BaSrGa₄Te₈ [C222]; PBE0 (remark: doubtful: it includes the strain energy of another functional's geometry); SrGa₂Te₄–BaGa₂Te₄ mixing energy (Cccm endmembers as reference): 0.773 meV/atom